| Formula | Symmetry | System | Theory | Remark | Result |
|---|---|---|---|---|---|
| silicon-I | - | C interstitial next to a substitutional Sb atom (C$_{\mathrm{i}}$–Sb$_{\mathrm{Si}}$), charge 0, Cs symmetry, local vibrational mode: the 3rd highest of 3, mostly of atoms other than the defect's C | PBEsol at r2SCAN's lattice | - | vibrational wavenumber in the harmonic approximation using a cell with 64 sites and a single k point 526 1/cm |
| alpha-Al2O3 | R-3c | C on Al's site next to Ge on Al's site, charge +2, C3 symmetry, local vibrational mode: the highest of 2, 2-fold degenerate | r²SCAN | its lab check passed, but had no case like this | harmonic wavenumber ν̃ 1397 1/cm; harmonic vibrational wavenumber (fewer displacements, as in the comparison of functionals) 1399 1/cm; harmonic wavenumber ν̃ with the defect's carbon-12 atom replaced by carbon-13 1356 1/cm |
| low-cristobalite SiO$_2$(101) (single-silanol coverage: 4.9 nm⁻²) | - | gain peak (mostly the Si-O stretch of O bonded to Hf and Si) in the infrared difference spectrum (after less before, reacting groups only, field normal to the surface, 20 cm-1 line width) of the step O-H* + HfCp(NMe2)3 → O-Hf(C5H5)(NMe2)2* + HNMe2, 1.6 nm² supercell | r2SCAN+rVV10 | such values missed their lab check in r2SCAN+rVV10; the product may have lower forms | band position (harmonic approximation) 1057 1/cm |
| β-silicon nitride | - | Si-site Mg next to Si-site Hf (Mg$_{\mathrm{Si}}$–Hf$_{\mathrm{Si}}$), charge -2, C1 but nearly Cs symmetry, local vibrational mode: the 3rd highest of 4, mostly of atoms other than the defect's Mg | r²SCAN | may lie within the host's longitudinal optical band | harmonic wavenumber ν̃ 1182 1/cm; harmonic vibrational frequency with one ¹⁴N atom 1.93 Å from the defect's Mg replaced by ¹⁵N 1157 1/cm |
| monoclinic HfO2 | P21/c | interstitial C, charge +2, C1 symmetry, local vibrational mode: the 3rd highest of 3, mostly of atoms other than the defect's C | RPBE at r2SCAN's lattice | its lab check passed, but had no case like this; may lie within the host's longitudinal optical band | harmonic wavenumber ν̃ 825 1/cm |